First-principles data

| Crystal | Space group | System | Functional | Remark | Vacuum work function [eV] |
|---|---|---|---|---|---|
| Ag1 Ir1 Mo1 W1 | Pmma, #51 | (1 0 0) surface, 8.9 Å film | DFT (r2SCAN) | - | 4.9 |
| Ba1 Ga2 In1 Zn1 | Imm2, #44 | (1 0 0) surface, 11.3 Å film | hybrid DFT (HSE06) | - | 3.5 |
| Ca1 Co4 In6 | I-42m, #121 | (0 0 1) surface, 9.5 Å film | DFT (PBEsol) | - | 4.3 |
| Ga4 Ge2 In3 | P-62m, #189 | (10-10) surface, 6.3 Å film | DFT (PBEsol) | doubtful | 4.1 |
| Hf1 S1 Te5 Zr2 | Cm, #8 | 2D form, 1 layer | TM | - | 4.9 |
| Cu3 Ga3 Rh1 | P63/m, #176 | (0001) surface, 10.3 Å film | hybrid DFT (HSE06) | - | 4.7 |
| Be1 Ca2 N2 | I4/mmm, #139 | (1 0 0) surface, 5.3 Å film | DFT (r2SCAN) | - | 3.6 |
| Al1 In2 Zr1 | I4/mmm, #139 | (1 0 0) surface, 4.1 Å film | DFT (LDA) | - | 3.8 |